DFT results

When the rhodium (100) surface with adsorbed CH3O (1.16 nm² cell) is calculated with optB88-vdW//rev-vdW-DF2 (remark: a forced packing, past saturation), the mean formation energy per adsorbate (11.2 per nm², against CH4(g), H2O(g) and H2(g)) is 1.31 eV.
When atomic F adsorbed on the Al-terminated (110) surface of D0₂₃ ZrAl3 (1.47 nm² cell) is calculated with r²SCAN+rVV10//rev-vdW-DF2 (remark: not checked against measurements; lies above a mixture of thinner and denser layers in rev-vdW-DF2), the mean formation energy per adsorbate (4.1 per nm², against F2(g)) is -4.62 eV and the mean formation energy per adsorbate (6.1 per nm², against F2(g)) is -4.58 eV.
We ran r²SCAN+rVV10//rev-vdW-DF2 on an adlayer of acac on Al/Cu-terminated η2-CuAl(001) (axes b < c < a) (1.23 nm² cell, acac: acetylacetonate) (remark: not checked against measurements; the surface itself rearranges; at best metastable in rev-vdW-DF2; the program warned about an electronic state; may be far too high, as forms that rebuild the surface were set aside) and found that its mean formation energy per adsorbate (4.9 per nm², against CH4(g), H2O(g) and H2(g)) is 5.03 eV.